Simulation summary

We ran DFT-PBEsol on the Zn_Pt defect in L12 NiPt3 (space group Pm-3m) (with 8.33% zinc) and found that its electronic DOS in a window of about ±0.4 eV centered on the Fermi energy is 1.382 states/eV per atom, its spin polarisation near the Fermi level is -25.18 % and its highest spin magnetic moment among all atomic sites is 0.616 μ_B.
When the Zn_Al defect in fcc aluminium (1/27 substitution) is calculated with WC, the electronic DOS in a window of about ±0.4 eV centered on the Fermi energy is 0.371 states/eV per atom.
When C54 TiSi2 (space group Fddd) is calculated with DFT-PBE, the electronic DOS in a window of about ±0.4 eV centered on the Fermi energy is 0.361 states/eV per atom.
We ran DFT-r2SCAN on the Bi_Ta defect (next to 6 Te) in TaSeTe (space group P-6m2) (1/8 substitution) (remark: doubtful: it includes the strain energy of another functional's geometry) and found that its energy of substitution is 2.55 eV.